CaCuAl (space group Pnma); r2SCAN meta-GGA; plasma frequency 3.64 eV; rms Fermi velocity 5.82 ×10⁵ m/s; resistivity times mean free path 22.4 ×10⁻¹⁶ Ω m²; lowest plasma frequency 3.33 eV; highest plasma frequency 3.83 eV; resistivity times mean free path along best axis 18.8 ×10⁻¹⁶ Ω m²
Ba6Sb2I3Cl (space group C2/m); r2SCAN+rVV10; plasma frequency 2.59 eV; rms Fermi velocity 5.22 ×10⁵ m/s; resistivity times mean free path 40.0 ×10⁻¹⁶ Ω m²; lowest plasma frequency 2.40 eV; highest plasma frequency 2.69 eV; resistivity times mean free path along best axis 37.5 ×10⁻¹⁶ Ω m²
MgIn5Te8 (space group C2); r2SCAN+rVV10; plasma frequency 1.62 eV; rms Fermi velocity 3.58 ×10⁵ m/s; resistivity times mean free path 71.1 ×10⁻¹⁶ Ω m²; lowest plasma frequency 0.92 eV; highest plasma frequency 1.95 eV; resistivity times mean free path along best axis 50.7 ×10⁻¹⁶ Ω m²
Sc2Ni4GaGe3 (space group P-4m2); r2SCAN meta-GGA; plasma frequency 4.59 eV; rms Fermi velocity 4.71 ×10⁵ m/s; resistivity times mean free path 11.8 ×10⁻¹⁶ Ω m²; lowest plasma frequency 4.14 eV; highest plasma frequency 4.80 eV; resistivity times mean free path along best axis 10.7 ×10⁻¹⁶ Ω m²